First-principles data

trigonal La6Al14Sn18Ge2Sb19 [P-3m1] (gap: HSE06, wavelength: 365, period: 100, width: 30, height: 150) was studied in PBEsol, with independent particles, where its film refractive index at 365 nm equals 3.54 and its imaginary part of the film's refractive index at 365 nm equals 3.34.
Within r2SCAN with the gap of HSE06, with independent particles, trigonal Sc3Au3SnGe2 [P3m1] (gap: HSE06, wavelength: 365, period: 100, width: 30, height: 150) is found to have a film refractive index at 365 nm of 3.01 and an imaginary part of the film's refractive index at 365 nm of 2.86.